Computed values

Formula  System  Functional  Remark  Result
wurtzite AlN with In on 8.33% of the cation sites  (0001) film at -3% biaxial strain, one quasi-random Al44In4N48 cell, single domain  r2SCAN+rVV10  not checked against measurements  elastic modulus C11 440 GPa; elastic modulus C12 182 GPa; elastic modulus C13 114 GPa; elastic modulus C33 455 GPa; elastic modulus C44 101 GPa
Li-doped wurtzite Zn₀.₆₇Mg₀.₃₃O with 8.33% cation substitution and compensating O vacancies on 4.17% of O sites  stress-free, one quasi-random Zn28Mg16Li4O46 cell, single domain  r2SCAN+rVV10  not checked against measurements  elastic modulus C11 177 GPa; elastic modulus C12 104 GPa; elastic modulus C13 92 GPa; elastic modulus C33 161 GPa; elastic modulus C44 39 GPa
Zn-Hf co-doped wurtzite GaN with 16.7% Zn and 16.7% Hf on the cation sites  (0001) film at -2% biaxial strain, one quasi-random Ga32Zn8Hf8N48 cell, single domain  r2SCAN+rVV10  not checked against measurements  elastic modulus C11 318 GPa; elastic modulus C12 157 GPa; elastic modulus C13 125 GPa; elastic modulus C33 324 GPa; elastic modulus C44 70 GPa
wurtzite Al0.67Sc0.33N with B on 8.33% of the cation sites  stress-free, one quasi-random Al28Sc16B4N48 cell, single domain  PBEsol  not checked against measurements  elastic modulus C11 286 GPa; elastic modulus C12 149 GPa; elastic modulus C13 122 GPa; elastic modulus C33 171 GPa; elastic modulus C44 93 GPa
Mg-Ti co-doped wurtzite AlN with 8.33% Mg and 8.33% Ti on the cation sites  stress-free, one quasi-random Al40Mg4Ti4N48 cell, single domain  r2SCAN+rVV10  not checked against measurements  elastic modulus C11 368 GPa; elastic modulus C12 142 GPa; elastic modulus C13 116 GPa; elastic modulus C33 312 GPa; elastic modulus C44 112 GPa
polar orthorhombic (Pca21) Hf0.5Zr0.5O2 with In on 18.8% of the cation sites and compensating vacancies on 4.69% of the O sites  stress-free, one quasi-random Hf13Zr13In6O61 cell, single domain, axis 1 the long one and 3 along the polarization as counted from fluorite  PBEsol  not checked against measurements; the polar phase is strongly distorted; a more distorted form of the stress-free polar phase is lower  elastic modulus C11 333 GPa; elastic modulus C22 368 GPa; elastic modulus C33 351 GPa; elastic modulus C23 127 GPa; elastic modulus C13 106 GPa; elastic modulus C12 134 GPa
Ca-Si co-doped wurtzite AlN with 16.7% Ca and 16.7% Si on the cation sites  (0001) film at -3% biaxial strain, one quasi-random Al32Ca8Si8N48 cell, single domain  r2SCAN+rVV10  not checked against measurements  elastic modulus C11 349 GPa; elastic modulus C12 158 GPa; elastic modulus C13 106 GPa; elastic modulus C33 347 GPa; elastic modulus C44 79 GPa
w-ZnO:Be with Be at 8.33% of cation sites  (0001) film at +2% biaxial strain, one quasi-random Zn44Be4O48 cell, single domain  LDA  not checked against measurements  elastic modulus C11 222 GPa; elastic modulus C12 125 GPa; elastic modulus C13 114 GPa; elastic modulus C33 210 GPa; elastic modulus C44 46 GPa